Calculated properties

YMgAl (space group P6̄2m), n-type carriers | r²SCAN with spin–orbit coupling (remark: The undoped crystal's own electrons and holes change the coefficient by 10 μV/K or more up to 10²¹ per cm³ at 300 K, up to 10²¹ at 600 K and up to 10²¹ at 900 K, and the second set's often at heavier doping and lower temperature too. Those values hang on the overlap, and on giving electrons and holes the same relaxation time. r2SCAN can close a real gap. HSE06 gives these bands no gap) | Seebeck coefficient at 300 K and a carrier concentration of 1e+18 cm⁻³ -17 uV/K | Seebeck coefficient at 300 K and a carrier concentration of 1e+19 cm⁻³ -17 uV/K | Seebeck coefficient at 300 K and a carrier concentration of 1e+20 cm⁻³ -18 uV/K | Seebeck coefficient at 300 K and a carrier concentration of 1e+21 cm⁻³ -22 uV/K